## aqueous oxidation of the Si-Si bond of Si(SiH3)(OH)2-SiH3 (a cluster model of silicon) by H2O2 with H3O⁺, +3 explicit H2O, [preassociated etchant] = 1 M, stepwise oxidation
LC-ωPBE-D3(BJ)/SMD//B3LYP-D4 results
remark: this method missed its lab check
ΔG of the reactant complex vs. separated reactants (25 °C): 5.1 kJ mol⁻¹
G_rel of the intermediate (adduct, 25 °C, separated reactants as reference): 54.5 kJ mol⁻¹
G(TS2) − G(separated reactants) at 25 °C (TS2: Si–O formation, Si–Si and O–O cleavage, 3 H transfers): 106.6 kJ mol⁻¹
Gibbs free energy of the product complex relative to the separated reactants at 25 °C: -531.6 kJ mol⁻¹

## cleavage of the Ge–Ge bond in the Ge cluster model Ge(OH)3-GeH3 by aqueous HF2⁻, 1 M etchant, 3 more waters treated explicitly, associative channel
ωB97M-V/SMD//B3LYP-D4 results
remark: this method missed its lab check
ΔG of the reactant complex vs. separated reactants (25 °C): 16.5 kJ mol⁻¹
first transition-state free energy referenced to the reactants at infinite separation (germanium–fluorine bond formation, 25 °C): 42.7 kJ mol⁻¹
ΔG(INT1, adduct) at 25 °C relative to separated reactants: 34.0 kJ mol⁻¹
G(TS2) − G(separated reactants) for the Ge–Ge bond-breaking step at 25 °C: 135.5 kJ mol⁻¹
relative free energy of the bond-cleaved second intermediate bearing a new group on its center (25 °C, sum of isolated reactants set to zero): 132.5 kJ mol⁻¹
free energy of the third activated complex (H transfer) relative to the sum of the individual reactant free energies at 25 °C: 133.5 kJ mol⁻¹

## the aqueous cleavage of the Si-Si bond of Si(OH)-Si across the dimer of a nine-atom cage cut from Si(100) and capped with H (a cluster model of silicon) by HF2⁻, 3 further explicit waters, etchant at 1 mol/L, associative path
ωB97M-V/C-PCM//B3LYP-D4 results
remark: this method missed its lab check
ΔG of the reactant complex vs. separated reactants (25 °C): 20.3 kJ mol⁻¹
G_rel of the 1st TS (Si–F formation with 2-fold H transfer, 25 °C, separated reactants as reference): 49.7 kJ mol⁻¹
ΔG(INT1, adduct) at 25 °C relative to separated reactants: 37.6 kJ mol⁻¹
G(TS2) − G(separated reactants) for the Si–Si bond-breaking step at 25 °C: 39.6 kJ mol⁻¹
relative free energy of the bond-cleaved second intermediate bearing a new group on its center (25 °C, sum of isolated reactants set to zero): 30.1 kJ mol⁻¹
free energy of the third activated complex (H transfer) relative to the sum of the individual reactant free energies at 25 °C: 35.1 kJ mol⁻¹

## Si–Ge bond cleavage in SiF3-GeH3 (a cluster model of SiGe) by OH⁻ in aqueous solution, 1 M etchant, 3 more waters treated explicitly, associative channel
DLPNO-CCSD(T)/CBS//B3LYP-D4 plus ωB97M-V/SMD solvation results
remark: this method missed its lab check
ΔG of the reactant complex vs. separated reactants (25 °C): 35.1 kJ mol⁻¹
ΔG(INT1, adduct) at 25 °C relative to separated reactants: 27.0 kJ mol⁻¹
free energy of intermediate 2 (an adduct) with respect to the isolated reactants at 25 °C: -64.3 kJ mol⁻¹
G_rel of the 3rd TS (Si-Ge bond-breaking step, T = 25 °C, zero at isolated reactants): -17.4 kJ mol⁻¹
INT3 free energy at 25 °C referenced to infinitely separated reactants (after bond scission, with a new group on the reaction center): -36.7 kJ mol⁻¹
Gibbs energy of the fourth intermediate relative to the separated reactants (with the bond broken and a new group on the center, 25 °C): -40.7 kJ/mol

## oxidation reaction between H2SO5(aq) and the silicon-carbon bond of SiF3-CH3 (cluster representation of a low-permittivity organosilicate), +3 explicit H2O, [preassociated etchant] = 1 M, stepwise oxidation
PBE0-D3(BJ)/SMD//B3LYP-D4 results
remark: this method missed its lab check
ΔG of the reactant complex vs. separated reactants (25 °C): 28.3 kJ mol⁻¹
G_rel of the intermediate (adduct, 25 °C, separated reactants as reference): 80.2 kJ mol⁻¹
Gibbs energy of the second transition state relative to the separated reactants (C-O forms, Si-C breaks, O-O breaks and H transfer, 25 °C): 135.2 kJ/mol
Gibbs free energy of the product complex relative to the separated reactants at 25 °C: -288.6 kJ mol⁻¹

## the aqueous cleavage of the Hf-O bond of Hf(OH)3-OHf(OH)3 (a cluster model of HfO2) by NH2OH (by its O), 3 further explicit waters, etchant at 1 mol/L, a path on which the metal first binds the new group
PBE0-D3(BJ)/SMD//B3LYP-D4 results
remark: this method missed its lab check; includes the metal's uptake of water; the metal may hold too few waters; forms with a further bridge, which can be much lower, were left out
ΔG of the reactant complex vs. separated reactants (25 °C): -70.8 kJ mol⁻¹
G(TS1) − G(separated reactants) for Hf–O bond formation with H transfer at 25 °C: -27.7 kJ mol⁻¹
ΔG for forming the first intermediate, with the bond unbroken and a new non-water ligand on the metal, from the separate reactants at 25 °C: -65.7 kJ mol⁻¹
G_rel of the 2nd TS (H transfer, 25 °C, reference: reactants at infinite separation): -54.3 kJ mol⁻¹
free energy of intermediate 2, with the bond unbroken and a new non-aqua ligand on the metal centre, relative to the isolated reactants at 25 °C: -69.2 kJ mol⁻¹
G_rel of the 3rd TS (Hf-O bond-breaking step, T = 25 °C, zero at isolated reactants): -26.0 kJ mol⁻¹

## the aqueous cleavage of the Si-O bond of Si(OSi(OH)3)2(OH)-OSi(OH)3 (a cluster model of SiO2) by acid hydrolysis with H3O⁺, 3 further explicit waters, etchant at 1 mol/L, associative path
r²SCAN-D4/SMD//B3LYP-D4 results
remark: this method missed its lab check; probably too high, as the hydronium must stay beside the bond
ΔG of the reactant complex vs. separated reactants (25 °C): 19.9 kJ mol⁻¹
first transition-state free energy referenced to the reactants at infinite separation (silicon–oxygen bond formation, 25 °C): 91.4 kJ mol⁻¹
ΔG(INT1, adduct) at 25 °C relative to separated reactants: 88.1 kJ mol⁻¹
free energy of intermediate 2 (an adduct) with respect to the isolated reactants at 25 °C: 88.5 kJ mol⁻¹
Gibbs free energy of TS3 (Si-O bond cleavage and H transfer) relative to the separated reactants at 25 °C: 89.3 kJ mol⁻¹
Gibbs free energy of the product complex relative to the separated reactants at 25 °C: 41.7 kJ mol⁻¹

## the aqueous oxidation of the Si-H bond of Si(SiH3)3-H (a cluster model of silicon) by H2O2 with HF, 3 further explicit waters, etchant at 1 mol/L, its parts already together, one-step oxidation
ωB97M-V/SMD//B3LYP-D4 results
remark: this method missed its lab check
ΔG of the reactant complex vs. separated reactants (25 °C): 24.8 kJ mol⁻¹
Gibbs free energy of the product complex relative to the separated reactants at 25 °C: -380.2 kJ mol⁻¹